With r²SCAN, we obtain for the (100) surface of In5As3Sb2 (C2/m) (9.3 Å film) a work function of 4.59 eV.
With r²SCAN, we obtain for a (110) film of LaYInGa (about 8 Å thick, with Tl for the outermost In) a work function of 3.58 eV.
Calculations on an isolated sheet of RuI3 (P-31m, trigonal) (N = 2 layers) with MGGAC yield a work function of 5.76 eV.
Calculations on the (1 1 0) surface plane of ZrRh5Al4 (P4/mmm, tetragonal) (8.4-Å-thick slab) with HSE yield a work function of 4.44 eV.